DFT results

formula  symmetry  theory  ratio of the second-smallest to the smallest plasma frequency
tetragonal La<sub>3</sub>Ni<sub>4</sub>As<sub>4</sub>O<sub>2</sub>  I4/mmm, no. 139  DFT-r2SCAN  11.2
Y4BCF  R-3m  DFT-r2SCAN  7.1
monoclinic Cs<sub>3</sub>Zr<sub>4</sub>Se<sub>8</sub>  Pm, no. 6  r2SCAN+rVV10  6.4